Computed values

HfZrO4 in Pc, fluorine dopant on an oxygen site paired with a carbon dopant on an oxygen site (FO–CO), polar orthorhombic phase, Hf and Zr in alternate (001) planes, charge -2, spin 1/2, on the O site with 1 Hf and 2 Zr at a mean 2.11 Å and the O site with 2 Hf and 2 Zr at a mean 2.19 Å, about C1 symmetry, nucleus: F with 2 Zr at 2.14 to 2.37 Å and 1 Hf at 2.27 Å, part of the defect, 2.14 Å from the atom with the most spin
functional: PBEsol on HSE06 geometries
remark: in a test radical the isotropic part was over 25% off the all-electron value
¹⁹F isotropic hfc constant: -3.19 MHz
anisotropic ¹⁹F hyperfine constant b (A∥ = a + 2b): 8.30 MHz

bare (0001) surface of β-Si3N4 in a reconstructed form, one impact of a neutral 50 eV Ar atom, angle of incidence 30° (normal = 0°), 0.99 Å from N 1.7 Å below the top and 1.98 Å from Si 1.9 Å below the top, 0 K, frame of highest force on the projectile
functional: r²SCAN+rVV10 on r²SCAN geometries
remark: not checked against measurements; one trajectory, not a mean
potential energy with respect to the substrate at rest and the projectile at infinite separation: 21.44 eV

Si in P63/mmc, hexagonal-diamond structure, in tension along [0001], other stresses relaxed
functional: DFT-r2SCAN
frequency of the softest non-translational phonon mode in a small supercell under 15% tensile strain (negative values denote imaginary modes): 3.00 THz

zinc-blende GaP in F-43m, Cl on P's site, charge 0
functional: DFT-r2SCAN
average Bader charge of 2 Ga atoms 2.4 Å from the defect center: 0.87 e
average Bader charge of 2 Ga atoms 2.9 Å from the defect center: 0.62 e
average Bader charge of 4 P atoms 3.4 Å from the defect center: -0.78 e
average Bader charge of 2 P atoms 3.7 Å from the defect center: -0.78 e
average Bader charge of 2 Ga atoms 3.7 Å from the defect center: 0.80 e
average Bader charge of 2 P atoms 4.0 Å from the defect center: -0.80 e